Simulation summary

Sc4PtCo2Ga (space group R-3m, no. 166) by TM (remark: doubtful: it includes the strain energy of another functional's geometry) -> E_form -0.6 eV atom⁻¹
YCuPbS3 (space group P2_1/m, no. 11) by PET-MAD-S 1.6 (machine-learned potential) -> E_form -1.3 eV atom⁻¹
W5TaNi2 (space group P-4m2) by LDA (remark: doubtful: it includes the strain energy of another functional's geometry) -> E_form 0.1 eV atom⁻¹
HfPd2In (space group P4/mmm, no. 123) by PBEsol -> E_form -0.6 eV atom⁻¹
ZnAlSbSe (space group R3m, no. 160) by HSE06 -> E_form -0.6 eV atom⁻¹
VPt2S2Se4 (space group P-3m1, no. 164), spins ferromagnetic by r²SCAN (remark: doubtful: it includes the strain energy of another functional's geometry) -> E_form -0.6 eV atom⁻¹
BaAs (space group P-6m2, no. 187) by r²SCAN -> E_form -1.3 eV atom⁻¹
Cu2CdSiTe3S (space group Pc, no. 7) by HSE06 -> E_form -0.4 eV atom⁻¹
ZrO5 (space group Cmcm) by SevenNet-l3i5 (machine-learned potential) (remark: doubtful: it includes the strain energy of another functional's geometry) -> E_form -1.0 eV atom⁻¹
NbRh4Al5 (space group P4/mmm, no. 123) by r²SCAN -> E_form -1.0 eV atom⁻¹
Hg3AsI3 (space group Pm, no. 6) by r²SCAN -> E_form -0.3 eV atom⁻¹
VTi5C6 (space group C2/m, no. 12) by PBEsol -> E_form -0.8 eV atom⁻¹
Pd4Zn3Al (space group I4/mmm, no. 139) by PBEsol -> E_form -0.7 eV atom⁻¹
Ni2Pd2Au3In2 (space group P1, no. 1), P1 order by PBEsol -> E_form -0.2 eV atom⁻¹
ScMo2B6 (space group P6/mmm, no. 191) by PBEsol -> E_form -0.6 eV atom⁻¹
Mo2Se3Te (space group P-1), P-1 order with 41% unlike pairs by rVV10 -> E_form -0.4 eV atom⁻¹